| Formula | Case | Functional | Remark | Lower-bound log₁₀ uptake-rate ratio, TiN(100)/SiO2, at 250 °C | Upper limit of the base-10 logarithm of the uptake rate on TiN(100) relative to SiO2 at 250 °C |
|---|---|---|---|---|---|
| adsorbate-free TiN(100) paired with non-crystalline SiO2 bearing 4.1 OH per square nanometre | initial uptake of Mo(C6H6)2 after the inhibitor (dimethylamino)trimethylsilane (100 Pa; a layer with a one-molecule gap in each cell wherever it stays), p_precursor = 10 Pa | transition-state theory on optB88-vdW//r2SCAN+rVV10 (no better than guessing on published processes) | r2SCAN+rVV10 missed its lab check on sticking probabilities; first steps on ideal surfaces, not a film's selectivity; one patch of a glass that a learned potential made; the limits are for a further step that takes 1 s or no time; the slab has a lower form; this approach missed its lab check on selectivity; uptake on SiO2 is rough | 9.1 | 10.2 |